{"compound": "atomic O adsorbed on Ru(0001) precovered with 1.3 chd per nm²", "system": "1.59 nm² cell, chd: 1,3-cyclohexadiene", "method": "rev-vdW-DF2", "remark": "the search may have missed a lower arrangement of the layer", "shortest bond from adsorbate O to surface Ru [Å]": 2.00}
{"compound": "HOAc on a clean RuO₂(110) surface", "system": "intact molecule, surface coverage 0.85 nm^-2", "method": "r2SCAN+rVV10", "remark": "the slab's magnetism is unchecked; the slab's magnetism is probably much exaggerated; at best metastable, as a reacted form is lower in r2SCAN+rVV10", "shortest bond from adsorbate O to surface Ru [Å]": 2.06, "shortest hydrogen bond (O-H···O, from the adsorbate's H to the acceptor) [Å]": 1.37, "largest change in O-H bond length on adsorption [Å]": 0.108, "largest change in C-O bond length on adsorption [Å]": -0.074, "largest change in C-H bond length on adsorption [Å]": 0.005}